According to r2SCAN meta-GGA, BS$_{3}$Y$_{4}$ (I4/mmm) (spin-orbit: if heavy) has a resistivity at 300 K of a square wire 8 nm wide in r2SCAN, with any correction for spin-orbit coupling of 47.5 μΩ cm. At the r2SCAN meta-GGA level, the (112) face of B$_{2}$NiTaV (Imm2) (non-spin-polarized) shows a surface energy of 3.17 J/m2.